Simulation summary

AgMg(SO4)2 (space group C2/m); r2SCAN; elastic tensor component C11: 97.5 GPa; elastic tensor component C12: 44.3 GPa; elastic tensor component C13: 25.0 GPa; elastic tensor component C22: 157 GPa; elastic tensor component C23: 52.5 GPa; elastic tensor component C33: 84.5 GPa
Ta2NiTe6 (space group C2/m); r2SCAN+rVV10; elastic tensor component C44: 11.0 GPa; elastic tensor component C55: 11.4 GPa; elastic tensor component C66: 9.5 GPa; elastic tensor component C15: 4.9 GPa; elastic tensor component C25: 0.8 GPa; elastic tensor component C35: 5.4 GPa